Computed values

With r2SCAN+rVV10, we obtain for the band of the Si-H stretch of SiH bonded to three Si (5 modes per cell) at the reacting site before the step Si-H* + SiMe3(NMe2) → Si-SiMe3* + HNMe2 on H–Si(111) (one Si–H bond per surface Si) (in-plane cell area of 1.2 nm²) (remark: not checked against measurements; this method's intensities are noisy on Si and Ge, and weak ones by twofold or more) a per-cell infrared absorption intensity for light polarized normal to the surface of 80 km/mol.
With r2SCAN+rVV10, we obtain for the band of the Si-O stretch of O bonded to Hf and Si (mixed with the bend of OH bonded to Hf and Si; one mode per cell) at the reacting site after the step O-HfCl3* + N2H4 → O-HfCl2(NHNH2)* + HCl (earlier: HfCl4 binds at O-H and loses Cl as HCl) on SiO2(101) (α-cristobalite, 4.9 single silanols/nm²) (in-plane cell area of 1.6 nm²) (remark: not checked against measurements; the product may have lower forms) a per-cell infrared absorption intensity for light polarized normal to the surface of 84 km/mol.